DFT-r2SCAN run on TaCuO3 (C2/m), at T = 300 K finished: lattice thermal conductivity within one 100 nm grain (a) = 2.2 W/(m K), lattice thermal conductivity within one 100 nm grain (b) = 1.9 W/(m K), lattice thermal conductivity within one 100 nm grain (c) = 2.1 W/(m K)
r²SCAN+rVV10 run on ZrHg3S2Cl6 (P2_1/c) finished: mean on site force constant (Hg) = 119 N/m, mean on site force constant (Zr) = 218 N/m, mean on site force constant (S) = 164 N/m, mean on site force constant (Cl) = 67 N/m